Simulation summary

Calculations on rhombohedral ordered Sc0.5In0.5N (R-3m, rhombohedral) (+2% biaxial strain in the (0001) plane ({111} of the parent cubic lattice)) with r2SCAN+rVV10 yield a theoretical maximum gap around the Fermi energy of 2.223 eV and a theoretical ε(lowest unoccupied) − ε(highest occupied) of 2.223 eV.